First-principles data

compound & space group & case & method & remark & result \\
\hline
ordered CdS₀.₈Se₀.₂ & #166 & - & MACE-MPA-0 (machine-learned potential) & - & bulk modulus B 68 GPa \\
B4PAs2Sb & Pmm2 & neutral P vacancy, 32-atom cell & HSE06 & - & calculated maximum gap around the Fermi energy 0.357 eV; calculated highest occupied to lowest unoccupied eigenvalue gap 0.000 eV \\
KCrO₂ & #194 & (112̄0) surface plane, 6.1 Å film & PBEsol & not the ground state & calculated E_g 0.28 eV \\
TaNbMo2C2 & P3m1 & neutral C vacancy (next to 3 Mo and 3 Nb), 24-atom cell, from the pure elements & BLYP & doubtful: it includes the strain energy of another functional's geometry & formation energy E_f 2.01 eV \\
Ti₂TaP & #63 & - & rev-vdW-DF2 & doubtful: it includes the strain energy of another functional's geometry & formation energy -0.81 eV per atom \\
TiRu₃Al₂ & #123 & (101) surface plane, 11.4 Å film & PBEsol & - & calculated E_g 0.00 eV \\
Ru3Ir2NiAl2 & - & (110) film, about 8 Å thick (on the ordered crystal's own axes), with Ga for the outermost Al & vdW-DF-cx & - & DOS within ~0.2 eV of E_F 1.039 states/eV per atom \\
orthorhombic LaYO3 & Pnma & - & r2SCAN+D3(BJ)-ATM & - & volume 15.2 Å3/atom \\
Ba₅Bi₂P & #2 & neutral Bi-on-P antisite defect (Bi_{P}), 32-atom cell & r2SCAN+SOC & - & DOS within ~0.4 eV of E_F 0.556 states/eV per atom \\
ZrNi6Al & P4/mmm & - & r²SCAN & - & DOS within ~0.4 eV of E_F 0.696 states/eV per atom \\
TlCdSbCl₆ & #149 & (112̄0) surface plane, 13.7 Å film & SCAN & - & calculated minimum direct energy gap 3.576 eV \\
Co₃NiCu₃ & #160 & (112̄0) surface plane, 3.7 Å film & MACE-MPA-0 (machine-learned potential) & - & surface energy σ 2.06 J/m² \\
Au2GeSb & R-3m & neutral Au vacancy, 28-atom cell, from the pure elements & HSE06 & doubtful: it includes the strain energy of another functional's geometry & formation energy E_f -0.01 eV \\
Pt₈Al & #139 & (100) surface plane, 12.4 Å film & PBEsol & - & calculated E_g 0.00 eV \\
Mg₆Pd₂Cu & #164 & - & EAM (force field) & without LO-TO splitting & highest Γ-point phonon frequency 324 cm^-1 \\
AgCu & P4/mmm & - & HSE06 & doubtful: it includes the strain energy of another functional's geometry & formation energy 0.04 eV per atom \\
Pd₅Ag₄Zn & #123 & neutral Ag monovacancy (V_{Ag}) (site 2 of 2), 40-atom cell, from the pure elements & MS-PBEl & doubtful: it includes the strain energy of another functional's geometry & formation energy E_f 1.51 eV \\
NbCuTe₂ & #11 & (001) surface plane, 20.6 Å film & r2SCAN+SOC & - & surface energy σ 0.54 J/m² \\
Sc₄RhPd₂Ga & #166 & Al replacing Ga (Al_{Ga}), 1 in 4 & HSE06 & - & substitution energy 0.42 eV \\
Rb₃RhF₆ & #164 & - & r²SCAN & doubtful & effective mass of electrons 4.38 m₀ \\
Cr₃Pt₂Au₃ & #65 & - & PBEsol+DMFT & not the ground state & maximum dynamically screened moment of a d shell in the paramagnetic state 4.320 μ_B; max. instantaneous d moment 4.408 μ_B \\
Co₂GaGe₂ & #164 & (0001) surface plane, 4.7 Å film & HSE06 & - & calculated E_g 0.00 eV \\
Rh₆In₃B₂Sn₂ & #189 & - & optB88-vdW & - & DOS within ~0.4 eV of E_F 0.356 states/eV per atom \\
BaPd2Au & R-3m & - & r²SCAN & - & DOS within ~0.2 eV of E_F 0.328 states/eV per atom; mean Fermi speed 8.547 10⁵ m/s \\